rev-vdW-DF2 gives a bilayer of WSSe (Se-W-S from the bottom) on WSSe (S-W-Se from the bottom) midway between AbA BcB and AbA CaC stacking (sites labeled bottom to top, uppercase for anions, carriers induced equally by top and bottom gates, Fermi-Dirac occupations at 300 K, frozen geometry) (remark: not checked against measurements) a Fel − Fel(AbA BcB) at 3×10¹³ holes per cm² of 14.81 meV per unit cell, a Fel − Fel(AbA BcB) at 1×10¹³ holes per cm² of 14.61 meV per unit cell, a Fel − Fel(AbA BcB) at 0.3×10¹³ holes per cm² of 14.48 meV per unit cell, an electronic free energy relative to AbA BcB stacking with no carriers of 14.41 meV per unit cell, an electronic free-energy difference ΔF from the AbA BcB configuration at 0.3×10¹³ electrons/cm² of 14.40 meV per unit cell and an electronic free-energy difference ΔF from the AbA BcB configuration at 1×10¹³ electrons/cm² of 14.36 meV per unit cell.
rev-vdW-DF2 with spin-orbit coupling gives a bilayer of MoSSe (S-Mo-Se from the bottom) on MoSSe (Se-Mo-S from the bottom) midway between AbA BcB and AbA CaC stacking (sites labeled bottom to top, uppercase for anions, carriers induced equally by top and bottom gates, Fermi-Dirac occupations at 300 K, frozen geometry) (remark: not checked against measurements) a Fel − Fel(AbA BcB) at 3×10¹³ holes per cm² of 19.09 meV per unit cell, a Fel − Fel(AbA BcB) at 1×10¹³ holes per cm² of 18.27 meV per unit cell, a Fel − Fel(AbA BcB) at 0.3×10¹³ holes per cm² of 17.91 meV per unit cell, an electronic free energy relative to AbA BcB stacking with no carriers of 17.74 meV per unit cell, an electronic free-energy difference ΔF from the AbA BcB configuration at 0.3×10¹³ electrons/cm² of 17.76 meV per unit cell and an electronic free-energy difference ΔF from the AbA BcB configuration at 1×10¹³ electrons/cm² of 17.79 meV per unit cell.
r2SCAN+rVV10 gives a stack of two identically oriented WS2 monolayers with an interlayer registry halfway between AbA BcB and AbA CaC (sites labeled bottom to top, uppercase for anions, carriers induced equally by top and bottom gates, Fermi-Dirac occupations at 300 K, frozen geometry) (remark: not checked against measurements) a Fel − Fel(AbA BcB) at 3×10¹³ holes per cm² of 14.58 meV per unit cell, a Fel − Fel(AbA BcB) at 1×10¹³ holes per cm² of 14.12 meV per unit cell, a Fel − Fel(AbA BcB) at 0.3×10¹³ holes per cm² of 13.90 meV per unit cell, an electronic free energy relative to AbA BcB stacking with no carriers of 13.79 meV per unit cell, an electronic free-energy difference ΔF from the AbA BcB configuration at 0.3×10¹³ electrons/cm² of 13.81 meV per unit cell and an electronic free-energy difference ΔF from the AbA BcB configuration at 1×10¹³ electrons/cm² of 13.81 meV per unit cell.
rev-vdW-DF2 with spin-orbit coupling gives a parallel bilayer of WSe2 midway between AbA BcB and AbA CaC stacking (sites lettered from the bottom, anions in capitals, doped by two symmetric gates, carriers at 300 K, atoms held fixed) (remark: not checked against measurements) a Fel − Fel(AbA BcB) at 3×10¹³ holes per cm² of 16.41 meV per unit cell, a Fel − Fel(AbA BcB) at 1×10¹³ holes per cm² of 16.49 meV per unit cell, a Fel − Fel(AbA BcB) at 0.3×10¹³ holes per cm² of 16.47 meV per unit cell, an electronic free energy relative to AbA BcB stacking with no carriers of 16.45 meV per unit cell, an electronic free-energy difference ΔF from the AbA BcB configuration at 0.3×10¹³ electrons/cm² of 16.46 meV per unit cell and an electronic free-energy difference ΔF from the AbA BcB configuration at 1×10¹³ electrons/cm² of 16.47 meV per unit cell.